Compound & System & Method & Remark & XPS chemical shift of Hf 4f7/2 from the substrate component [eV] \\
\hline
non-crystalline HfO$_2$ carrying 6.7 OH per nm² of surface & surface Hf atom (bonded to 6 O, and to I of the adsorbate; 3.2 Å below the adsorbate-free surface's top heavy atom) beside reacted HI (split into I (on Hf) and H (on O)), coverage 0.84 per nm² & PBEsol ΔSCF on r²SCAN+rVV10 geometries & its lab check passed, but had no case like this; one small patch, and a learned potential made the glass; other products may be lower; less sure for a transition metal in a compound & 0.22 \\